DFT results

(011) surface of antipolar orthorhombic (Pbca) HfO2, long axis a, with water at a chemical potential of -1.5 eV from a free molecule's energy at 0 K, lowest termination found
functional: r2SCAN+rVV10
remark: this method missed its lab check
surface energy: 1.71 J/m²